DFT results

rev-vdW-DF2 gives Mn4ZnN3 (P63/mmc, #194) a density of states within about 0.4 eV of the Fermi level of 0.616 states/eV per atom, a spin polarisation near the Fermi level of -26.04 % and a largest spin moment on one atom of 2.305 μB.
DFT-HSE06 gives manganese replacing niobium (Mn_Nb) in Zr2NbSi2 (P4/mbm, #127) (on 1 of 6 sublattice sites) (remark: doubtful: it includes the strain energy of another functional's geometry) a substitution energy of 0.92 eV.